Calculations on YVN$_{2}$ (P6$_{3}$/mmc) with DFT-PBEsol yield a lowest zone-centre optic mode frequency (negative when imaginary) of 106.4 1/cm. Calculations on MgTiAu4 (P4/mmm) with DFT-PBEsol yield a lowest zone-centre optic mode frequency (negative when imaginary) of 62.52 1/cm. Calculations on BaRhCu$_{2}$ (R3m) with DFT-PBEsol yield a lowest zone-centre optic mode frequency (negative when imaginary) of 41.75 1/cm. With EAM (force field), we obtain for FeNi$_{5}$ (Pmmm) a lowest zone-centre optic mode frequency (negative when imaginary) of 100.3 1/cm.